DFT results

| Compound | Symmetry | Case | observed | Functional | Calculated electronic band gap [eV] |
|---|---|---|---|---|---|
| BaSr | Cmmm | - | - | DFT-PBE | 0.00 |
| ordered W0.5Mo0.5S1.25Se0.75 | Cm | - | - | DFT-PBE | 0.97 |
| SnSiO4 | Cmmm | (010) surface, 9.8 Å film | - | HSE06@PBE | 2.86 |
| chalcopyrite CuGaSe2 | - | - | band gap = 1.68 eV (bulk) | HSE06+D3(BJ) | 1.11 |